Simulation summary

formula	symmetry	system	theory	remark	mean electron mass [m_e]
TlSbO3	R-3	-	r2SCAN meta-GGA	-	0.74
ScBN2	P3m1	-	rev-vdW-DF2	doubtful	0.93
In2Ga3AlN6	P3m1	-	r2SCAN+rVV10	-	0.15
GeFCl	P4/nmm	-	GLLB-SC	-	0.55
ordered Ti0.5Hf0.5O2	Cmmm	-1.6% biaxial strain in the (001) plane	DFT-LDA	doubtful	0.93
ordered ScGa0.5Al0.5O3	P-6m2	at 12 GPa	DFT-LDA	-	0.62
matlockite-type BaFCl	-	at 1 GPa	PBEsol+D3	-	0.57
InAl5N6	Cm	+1.2% biaxial strain in the (100) plane	vdW-DF-cx	-	0.30